Calculated properties

amorphous InGaZnO_x (In/Ga/Zn molar ratio 2/1/2), O atom (neighbours Ga at 1.83 Å (which has 4 O), Ga at 1.86 Å (3 O), Zn at 1.93 Å (4 O); 2.71 Å from the defect) at an O vacancy (charge 0; the missing O was bonded to 3 In and 1 Ga; nearest metals Ga at 1.8 Å, In at 2.0 Å, In at 2.4 Å, In at 2.5 Å and Ga at 3.5 Å) / LAK on r2SCAN geometries (remark: such values missed their lab check; a learned potential made the glass) / C_Q(¹⁷O) 3.75 MHz / η_Q 0.41
Heusler Ni2VAl, r2SCAN-relaxed structure / PBEsol + Boltzmann transport with a constant mean free path (remark: not checked against measurements; the lattice has imaginary phonons at 295 K in one or more functionals) / three-axis-averaged transverse orbital Δρ/ρ(0) at Bℓ = 100 T nm (ℓ the mean free path) 0.66 % / three-axis-averaged transverse orbital Δρ/ρ(0) at Bℓ = 1000 T nm (ℓ the mean free path) 38 % / three-axis-averaged longitudinal orbital magnetoresistance at Bλ = 100 T·nm 0.26 % / three-axis-averaged longitudinal orbital magnetoresistance at Bλ = 1000 T·nm 5.5 %
alpha-quartz SiO2 (space group P3221), F on O's site next to Sn on Si's site, charge 0, spin 1/2, about C1 symmetry, nucleus: Sn with 3 O at 1.93 to 1.97 Å, part of the defect and with the most spin / r2SCAN on HSE06 geometries (remark: the isotropic part lacks core polarization) / a_iso(¹¹⁹Sn) -16339 MHz / axial hyperfine parameter b(¹¹⁹Sn) in A∥ = a + 2b -287 MHz
Si(111) terminated with one H per outermost Si atom, etch step (*Si)SiH(OH)2 + H2O(g) → *SiH + SiH(OH)3(g) (H2O breaking the last Si-Si back bond), cell area 1.15 nm² / r2SCAN+rVV10 (remark: not checked against measurements) / ΔE_ads before reaction (negative if bound) -0.45 eV / reaction energy from the separated reactants to the separated products -0.93 eV / reaction energy from the separated reactants to the adsorbed products, before desorption -1.13 eV / desorption energy of the volatile product 0.21 eV
(2×2)-O/Ru(0001) (0.25 ML, hcp hollow), C atom (bonded to 2 C and N) of intact adsorbed aniline, θ = 0.99 nm⁻² / r2SCAN on r2SCAN+rVV10 geometries / ground-state Bader charge of C 0.21 e / net Bader charge of the core-ionized carbon atom, core-hole charge included -0.89 e / increase in the adsorbate's Bader electron population with the core hole (an overestimate of the charge transfer) 0.54
gas-phase ion-pair formation e⁻ + Ni(CO)3(OH2) → Ni(CO)2(OH2)⁻ (as loosely held pieces) + CO⁺ + e⁻ / ωB97M-V//ωB97X-D3(BJ) (remark: not checked against measurements; the double hybrid and the other functionals disagree) / thermodynamic threshold energy at 0 K 14.78 eV
isolated neutral K–Ir atom pair, different orbitals for different spins, lowest state found / scalar-relativistic r2SCAN / net unpaired electron count at an internuclear distance of 1.3 Å 0.00 / net unpaired electron count at an internuclear distance of 1.4 Å 0.00 / net unpaired electron count at an internuclear distance of 1.5 Å 0.00 / net unpaired electron count at an internuclear distance of 1.6 Å 0.00 / net unpaired electron count at an internuclear distance of 1.8 Å 0.00 / net unpaired electron count at an internuclear distance of 2 Å 2
GaN, substitutional Mg impurity at the Ga site, lowest-energy structure taken separately for each charge / r2SCAN meta-GGA (remark: unreliable, as a carrier is only weakly bound; not checked against measurements) / formation energy sensitivity to equibiaxial tensile strain in the (001) plane for the defect with charge 0, ∂E_form/∂ε -32 meV/% / lowest slope of formation energy vs. tensile strain among defect orientations, uniaxial stress along [100], charge 0 -11 meV/% / strain derivative of the defect formation energy for uniaxial stress along [100] (tensile strain positive), charge state 0, maximum over defect orientations -11 meV/%
free-standing (-111) slab of monoclinic (P21/c) ZrO2 with 6 cation layers, bare, doped with 1 Ti for Zr per 44 Å² cell, dopants in the outermost cation layer / r2SCAN on r2SCAN+rVV10 geometries (remark: the same calculation in r2SCAN+rVV10 missed its lab check) / energy change on moving Ti from the slab centre to this site (negative if favourable) -0.172 eV per Ti
amorphous HfO2, reaction Hf-O + H2O → Hf-OH + H-O of one molecule with one Hf-O bond, at one 2.08 Å bond picked for a low transition state, with the attacked Hf bonded to 6 O, and the leaving O to 3 Hf at angles of 106° and 147° to the bond / PBE0-D3(BJ) on r2SCAN+rVV10 geometries (remark: not checked against measurements; a learned potential made the glass; other bonds change too; the search is unsure in glasses with a metal) / initial-state energy (molecule next to the bond) referenced to the free gas and the bare glass -1.20 eV
wurtzite-type CoO(0001) surface with a bridging OH coverage of 5.7 nm⁻² (model of the native oxide of Co), reaction O-H* + Hf(NMe2)4 → O-Hf(NMe2)3* + HNMe2 (Hf(NMe2)4 = tetrakis(dimethylamido)hafnium) at a full inhibitor layer of butanethiol (bound by BuSH + OH* → C4H9S* + H2O; 5.7 per nm²), less one molecule per cell,, 1.40 nm² slab cell, gas phase at 10 Pa / transition-state theory on optB88-vdW//r2SCAN+rVV10 (remark: not checked against measurements; from a constrained structure, not a true saddle; this method nearly closes the oxide's gap; with estimated vibrations) / Arrhenius activation energy referenced to the adsorbed state at 250 °C 3.69 eV / base-10 logarithm of the unimolecular rate constant from the adsorbed state in s⁻¹ at 250 °C -25.6 / base-10 logarithm of the reactive sticking coefficient, 250 °C -38.5
loss of H⁺ and H2O from [Fe(NH3)2(H2O)4]²⁺ to give [Fe(NH3)2(OH)(H2O)2]⁺ in aqueous solution / r2SCAN-D4/SMD//B3LYP-D4 with 12 explicit outer waters (remark: the same calculation in ωB97M-V/SMD missed its lab check; the method's mean absolute error on like measurements is 2.6 log units) / dissociation constant (pKa, 25 °C) 4.9